Computed values

With DFT-PBEsol, we obtain for PtAg3 in Pm-3m a volume of 16 Å³ per atom.
Calculations on ScTiPbN in P-6m2 with DFT-r2SCAN yield a density of states within about 0.4 eV of the Fermi level of 0.539 states/eV per atom and an energy relative to the P-3m1 order with 0% unlike pairs of 15.94 meV/atom.
With DFT-r2SCAN, we obtain for Sr₃CoZnO₆ in R-3c (FM ordering) a magnetic moment of 0.1 μB per atom.
Calculations on Ba₂Cu₂Cd₂S₅ in C2/m with DFT-PBEsol yield a bulk modulus of 48 GPa.
With DFT-PBEsol, we obtain for 21H-SiC in P3m1 an electron effective mass of 0.48 electron masses. In the lab, SiC (α, P63mc) shows an electron mass of 0.6 m_e (averaged effective mass).
With SevenNet-l3i5 (machine-learned potential), we obtain for SrPtNi₄ in P-6m2 a volume of 16 Å³ per atom.
With DFT-r2SCAN, we obtain for Ni3Ag2Cu2 in C2/m (on the lattice of Pd3Ag2Cu2) a density of states within about 0.2 eV of the Fermi level of 0.671 states/eV per atom, a spin polarisation near the Fermi level of -49.25 % and a largest spin moment on one atom of 0.721 μB.
Calculations on CH₄N₂Se in P2₁2₁2 (pressure: 3 GPa) with rVV10 yield an electron effective mass of 1.16 electron masses.
Calculations on HfZr₂S₃Se₃ in Cm ((001) biaxial strain, ε = +0.8%) with r2SCAN+D3(BJ) yield a hole mass (harmonic mean over directions) of 0.735 m_e, an energy relative to the unstrained cell of 1.393 meV/atom and a mean in-plane stress, positive in tension of 1.221 GPa.
Calculations on Ba₂SbVN₄ in P4mm with DFT-r2SCAN yield a lattice constant a of 4.099 Å, a lattice constant c of 8.098 Å, a density of 6.143 g/cm³ and a mean distance to the nearest neighbour of 2.173 Å.
With rSCAN, we obtain for CuTlS2 in P-4m2 a computed band gap of 0.0 eV.
Calculations on IrNi₅ in Cmmm with PBEsol+DMFT yield a largest lasting moment of a d shell in the paramagnet of 0.218 μB, a largest instantaneous moment of a d shell of 1.055 μB and a mass enhancement of the quasiparticles of 1.663.
With GW (G0W0 from PBE), we obtain for GaAl₂P₃ in P3m1 a computed band gap of 2.2 eV.
Calculations on Co₃In₂ in P-3m1 with DFT-HSE06 (remark: doubtful: it includes the strain energy of another functional's geometry) yield a formation energy of 0.0 eV per atom.
With TASK, we obtain for FePdCu₂ in I-4m2 a density of states within about 0.2 eV of the Fermi level of 0.710 states/eV per atom, a mean Fermi velocity of 2.910 10⁵ m/s, a spin polarisation near the Fermi level of -69.68 % and a largest spin moment on one atom of 3.439 μB.
Calculations on RbLi₂LaCl₆ in R-3 with DFT-HSE06 (remark: doubtful) yield a hole mass (harmonic mean over directions) of 1.593 m_e.
With DFT-HSE06, we obtain for triclinic CaGe₂O₅ (pressure: 6 GPa) a change in volume of -4.379 %.
Calculations on FeCo₇ in P-6m2 with DFT-PBEsol yield a bulk modulus of 235 GPa.
Calculations on hafnium titanate (HfTiO₄) in Pm with DFT (LDA) yield a volume of 10 Å³ per atom.
Calculations on HfPd₇ in Fm-3m (pressure: 3 GPa) with GFN1-xTB (tight binding) yield a shear modulus (Hill average) of 38.96 GPa, a Young's modulus (Hill average) of 107.1 GPa, an elastic constant C11 of 175.6 GPa, an elastic constant C12 of 125.6 GPa, an elastic constant C44 of 52.46 GPa and a Poisson's ratio (Hill average) of 0.374.
With DFT-PBEsol, we obtain for Rb₂KAu₃Sb₂ in R-3m a formation energy of -0.4 eV per atom.
Calculations on Ti2Ta2Ru2Co3Ni3 in R3m with MACE-MPA-0 (machine-learned potential) yield a volume of 13 Å³ per atom.
Calculations on TiTaFeCo in F-43m ((001) biaxial strain, ε = -3%) with r2SCAN+SOC yield a computed band gap of 0.0 eV.
With GLLB-SC, we obtain for SnZrO₃ in Amm2 ((010) plane strained biaxially by +1%, remaining dimensions unchanged) a hole mass (harmonic mean over directions) of 0.712 m_e.